First-principles data

a mean-field microkinetic model on r²SCAN+rVV10//rev-vdW-DF2 (worse than guessing on published processes) gives thermal ALD of Rh on Rh(111) using Rh(C2H4)2(acac) and H2 (doses: 10 Pa for 2 s then 100 Pa for 10 s, with 5 s purges, acac: acetylacetonate) (remark: this model missed its lab check; the model has no sink for the precursor's carbon, so any that stays limits growth; the slab's lower magnetic state isn't used) an ALD window lower temperature limit, 50–400 °C scan of 175 °C.
DFT-PBEsol predicts that the Σ9 (111)/(-1-15)[1-10] asymmetric tilt grain boundary in L12 Al3Sc (remark: not checked against measurements) has a separation work of 2.18 J m-2.
r²SCAN+rVV10 gives a surface Si atom (bonded to 3 N, and to Cl of the adsorbate; 0.4 Å below the adsorbate-free surface's top heavy atom; one of 3 alike) beside intact adsorbed BCl3 on clean β-Si3N4(0001) surface (coverage 0.67 per nm²) (remark: the surface is metastable, as it has a lower form; at best metastable, as a reacted form is lower) a minimum Si–N bond length of 1.60 Å, a longest Si–N bond length of 1.84 Å and a r(Si_surf–Cl_ads) of 2.37 Å.
rev-vdW-DF2 gives Cu_4 cluster supported on a WSe2 monolayer (lowest form found, unreacted with the surface) (remark: the same calculation in r2SCAN+rVV10 missed its lab check) a −E_form per atom of the adsorbed cluster, relative to isolated adatoms (positive = stable) of 0.95 eV, a dissociation energy for loss of one atom as an isolated adatom of 1.53 eV, a ΔE per atom relative to bulk metal of 1.63 eV, an E_b/n relative to isolated gas-phase atoms (positive = bound) of 1.96 eV and an energy required to break up into separate 2- and 2-atom clusters on the surface of 1.28 eV.
PBE0-D3(BJ)//ωB97X-D3(BJ) gives the gas-phase dissociative ionization e⁻ + TaF5(NHMe2) → TaF4(NHMe2)⁺ + F + 2 e⁻ (remark: not checked against measurements) a thermochemical reaction threshold ΔE(0 K) of 12.34 eV.
RPBE//rev-vdW-DF2 gives cyclo[C(CHC)CHCHCHCH]* + O* → cyclo[C(CHC)CCHCHCH]* + OH* on Ir(111) (remark: not checked against measurements) a ΔE_rxn (species adsorbed separately) of 0.78 eV.
LAK on r²SCAN geometries predicts that an In atom (bonded to 5 O; to 6 O without the defect; 2.35 Å from the defect) at an O vacancy holding one H (charge +1; as H on metal; the missing O was bonded to 1 In, 2 Ga and 1 Zn; nearest metals Ga at 1.9 Å, Zn at 2.1 Å, In at 2.3 Å, Ga at 2.5 Å and Ga at 2.9 Å) in a-InGaZnO4 (remark: such values missed their lab check, which had only other elements; a learned potential made the glass) has a quadrupole coupling constant C_Q of ¹¹⁵In of 325 MHz.
rev-vdW-DF2 predicts that CHNH(ads) → HCN(ads) + H(ads) on ε-TaN(10-11) (N termination) has a r(N···H) of the scissile bond in the transition structure of 1.34 Å, a rigid-slab imaginary frequency at the first-order saddle point, given as a positive number of 1560 cm-1, a transition-state net Bader charge of the adsorbate of -1.08 e and an E_ZPE(TS) − E_ZPE(IS) of -0.16 eV.
r²SCAN+rVV10 gives the band of the antisymmetric deformation of CH3 bonded to Si (6 modes per cell) at the reacting site after the step C-H* + SiMe3(NMe2) → C-SiMe3* + HNMe2 on H-terminated diamond(111) (one H per surface C atom) (0.9 nm² cell) (remark: the product may have lower forms) a harmonic vibrational frequency (intensity-weighted average) of 1457 cm-1 and a harmonic band position after H → D exchange of 1051 cm-1.
B2GP-PLYP-D3(BJ)//ωB97X-D3(BJ) gives the gas-phase ion-pair formation e⁻ + SnH2(OH) → SnH2⁺ (as loosely held pieces) + OH⁻ + e⁻ (remark: not checked against measurements) a thermochemical reaction threshold ΔE(0 K) of 8.59 eV.
DFT-PBEsol gives zinc-blende-type GaN alloyed with Mg and Ti at cation fractions of 8.33% and 8.33%, respectively (stress-free, one quasi-random Ga40Mg4Ti4N48 cell) (remark: not checked against measurements) a lattice constant a of 4.521 Å.
DD-RSH-CAM gives a Mn dopant on a Ti site (MnTi) in anatase (TiO2) (remark: this method missed its lab check) an upper limit of the stable charge-state range of 3 e and a lowest charge state that is stable of -1 e.
rev-vdW-DF2 predicts that the band of the antisymmetric Si-H stretch of SiH2 bonded to C and Si (one mode per cell) at the reacting site after the step SiH3CH3(g) → SiH2CH3* + H* (at an adatom and the nearest rest atom (bare Si and bare Si)) on clean Si(111)-2×2 with adatoms (1.5 nm² cell) (remark: not checked against measurements; the product may have lower forms) has an IR intensity per cell with the field normal to the surface of 0.2 km/mol.
rev-vdW-DF2 predicts that the reaction Ru(Me-amd)(CO)* → Ru(CO)* + Me-amd* on Ru(10-15) (Me-amd: N,N'-dimethylacetamidinate) (remark: this method missed its lab check) has a forward activation barrier from the adsorbed reactant of 0.54 eV.
ωB97X-D3(BJ) predicts that gaseous InMeCl (name: chloro(methyl)indium) has an In–C interatomic distance of 2.192 Å, an In–Cl interatomic distance of 2.366 Å and a C–In–Cl angle of 112 °.
r²SCAN+rVV10 gives a shorted capacitor of polar (Pca21) Hf0.5Zr0.5O2 (111) between Ru(0001) electrodes (6 cation planes thick, ordered alloy, hcp Ru strained to fit the film, abrupt single-domain model, polarization counted from cubic fluorite, with 1/2 O added for each outermost cation at its top interface, polarized away from the top interface, planes counted from the interface that the polarization points away from) (remark: not checked against measurements) a layer-averaged cation Bader charge (cation layer 1) of 2.64 e, a layer-averaged cation Bader charge (cation layer 2) of 2.68 e, a layer-averaged cation Bader charge (cation layer 3) of 2.67 e, a layer-averaged cation Bader charge (cation layer 4) of 2.67 e, a layer-averaged cation Bader charge (cation layer 5) of 2.67 e and a layer-averaged cation Bader charge (cation layer 6) of 2.53 e.
rev-vdW-DF2 predicts that the reaction Mo(CO)6* → Mo(CO)5* + CO* on Mo(110) precovered with 9.1 CO per nm² (1.75 nm² cell) has a r(Mo···C) of the scissile bond in the transition structure of 3.19 Å, a rigid-slab imaginary frequency at the first-order saddle point, given as a positive number of 64 cm-1, a transition-state net Bader charge of the adsorbate of -1.76 e and an E_ZPE(TS) − E_ZPE(IS) of 0.02 eV.
HSE06-D3(BJ)//r²SCAN+rVV10 gives the reaction AlCl* + F* + SiCl4(g) → AlCl2* + SiFCl3(g) at a top Al atom (originally bonded to 5 F) on a-AlF3 (1.39 nm² cell) (remark: not checked against measurements; one site of one small amorphous model) a ΔE of ligand uptake of -0.11 eV.
RPBE on r²SCAN geometries gives Zn diffusing by the vacancy mechanism in NiSi (space group Pnma) (on Si's site, paired with a vacancy of Si, axes b < a < c, rich limits set by the pure elements or spontaneous vacancies, ignoring other compounds) (remark: the same calculation in r2SCAN missed its lab check; diffusion in real samples may be far faster) an activation energy for diffusion including vacancy formation in the nickel-rich limit of 1.94 eV and an activation energy for diffusion including vacancy formation in the silicon-rich limit of 2.86 eV.
r²SCAN+rVV10 predicts that one CO2 molecule in hydrogenated amorphous Si network (H12Si108) in which 10% of the atoms are H (at one cell's lowest site, centred 2.36 Å from the nearest atom of the undisturbed glass, closest contact O to H 2.32 Å) (remark: not checked against measurements; a learned potential made the glass; for the intact gas, which may also react with the glass) has a dissolution energy (referenced to the free gas, negative if favorable) of -0.25 eV and an E_sol(with ZPE) − E_sol(without ZPE) of 0.02 eV.
DD-PBE0 + transition-state theory with r²SCAN prefactors predicts that an O vacancy holding one H in amorphous In-Ga-Zn oxide (In:Ga:Zn = 3:1:1) (mean over sites) (remark: a learned potential made the glass; not checked against measurements; in r2SCAN it would probably ionise first at some sites) has a log10 rate constant (s⁻¹) at 100 °C for transfer of H from metal to oxygen forming OH, lowest-barrier path, charge state +1 of -1.1, a log10 rate constant (s⁻¹) at 250 °C for transfer of H from metal to oxygen forming OH, lowest-barrier path, charge state +1 of 3.0 and a log10 rate constant (s⁻¹) at 400 °C for transfer of H from metal to oxygen forming OH, lowest-barrier path, charge state +1 of 5.3.
HSE06 (partly with r²SCAN force constants) + T-matrix and Boltzmann transport gives a C dopant on a Si site (CSi) in zinc-blende GeSi (ordered model, neutral, 1e20 defects/cm³) (remark: the same calculation in r2SCAN missed its lab check; the real, disordered material conducts heat much less well) a lattice contribution to thermal conductivity at 300 K including boundary scattering with L_b = 20 nm of 8.73 W/(m·K), a lattice contribution to thermal conductivity at 300 K including boundary scattering with L_b = 100 nm of 20.6 W/(m·K) and a lattice contribution to thermal conductivity at 300 K including boundary scattering with L_b = 1000 nm of 47.9 W/(m·K).
r²SCAN-D4//ωB97X-D3(BJ) predicts that OsF3⁺ formation from gas-phase OsOF3 (e⁻ + OsOF3 → OsF3⁺ + O + 2e⁻) (remark: not checked against measurements) has a thermochemical reaction threshold ΔE(0 K) of 15.28 eV.
DFT-PBEsol gives the band of the antisymmetric Zn-O stretch of O bonded to four Zn (mixed with the skeletal bend at Zn bonded to two F and two O; skeletal bend at Zn bonded to F and three O; 8 modes per cell) on fluorinated wurtzite ZnO(10-10), with 11.9 F per nm² (1.3 nm² cell) (remark: not checked against measurements; rough, from few k-points) an IR intensity per cell summed over both in-plane directions of 1200 km/mol.
B2GP-PLYP-D3(BJ)//ωB97X-D3(BJ) predicts that the gas-phase ion-pair formation e⁻ + SbOF → SbO⁺ + F⁻ + e⁻ (remark: not checked against measurements) has a thermochemical reaction threshold ΔE(0 K) of 9.23 eV.
PBEsol on rescaled r²SCAN geometries (VASP) gives substitutional As on the Au site at the (111) intrinsic stacking fault in Au (space group Fm-3m) (remark: not checked against measurements) an E_seg at the site nearest the fault plane, negative for binding of -0.089 eV.
ωB97M-V/C-PCM//B3LYP-D4 with no outer waters and a literature proton hydration energy predicts that the acid dissociation [Bi(H2O2)(OH)(H2O)4]²⁺ ⇌ [Bi(HO2)(OH)(H2O)3]⁺ + H2O + H⁺ in water (ligand, in any protonation state: peroxide) (remark: the same calculation in ωB97M-V/SMD missed its lab check) has an acid dissociation exponent at 25 °C of -8.9.
DFT-r2SCAN gives brittle cleavage on a (10-10) plane containing an interstitial hydrogen layer in AlN (space group P63mc) (wurtzite structure, 3.24 H per nm² or 1 per 2 primitive cells of the plane, neutral cell, cut between atomic planes 1.79 Å apart, with Al and N outermost on both sides) a maximum local magnetic moment at a rigid opening of 0.25 Å of 0.30 μ_B, a maximum local magnetic moment at a rigid opening of 0.45 Å of 0.29 μ_B, a maximum local magnetic moment at a rigid opening of 0.65 Å of 0.28 μ_B, a maximum local magnetic moment at a rigid opening of 0.9 Å of 0.26 μ_B, a maximum local magnetic moment at a rigid opening of 1.4 Å of 0.23 μ_B and a maximum local magnetic moment at a rigid opening of 2.2 Å of 0.19 μ_B.
HSE06-D3(BJ)//r²SCAN+rVV10 gives the ligand transfer F* + BBr3 → Br* + BFBr2, which hands Br to a top Hf atom (originally bonded to 5 F and 3 O) on fluorinated (-111) facet of m-HfO2 carrying 18.3 F per square nanometre (1.31 nm² cell) (remark: not checked against measurements; a surface atom is also pulled from its site; the starting site has a lower form; the surface is metastable, as it has a lower form) a ΔE_rxn (separated reactants → adsorbed products, before desorption) of -0.49 eV.
r²SCAN-D4/SMD//B3LYP-D4 with no outer waters and a literature proton hydration energy predicts that H⁺ release from [Ru(NH3)(H2O)5]³⁺ to form [Ru(NH3)(OH)(H2O)4]²⁺ in aqueous solution (remark: the same calculation in ωB97M-V/SMD missed its lab check; the method's mean absolute error on like measurements is 4.0 log units) has an acid dissociation exponent at 25 °C of -6.4.
HSE06 on r²SCAN geometries gives InP (F-43m) with a substitutional silicon concentration of 1.2×10²¹ cm⁻³ (6.25% of the phosphorus sublattice) (periodic array of neutral dopants, at the undoped r2SCAN+rVV10 lattice, no spin-orbit coupling) (remark: not checked against measurements) a change in VBM energy due to doping, with the host atom cores as reference of 0.248 eV, a VBM spectral weight of 89 %, a silicon character of the valence band edge of 8.3 %, a ΔE_CBM (doped minus undoped, host cores aligned) of 0.157 eV, a fraction of spectral weight preserved at the conduction band edge of 97 % and an atom-projected weight of Si at the conduction band edge E_C of 2.1 %.
ωB97M-V/C-PCM//B3LYP-D4 predicts that the aqueous reaction HF + H14N6Si4 (SMILES N[Si]1(N)N[SiH2]N[SiH2]N[SiH2]N1) → SiF(NH2)2(NHSiH2NHSiH2NHSiH2NH2) (undissociated molecules at 1 mol/L in pure water, no explicit solvent) (remark: checked against only a few measurements) has a Gibbs free energy of reaction at 25 °C of -56.1 kJ/mol.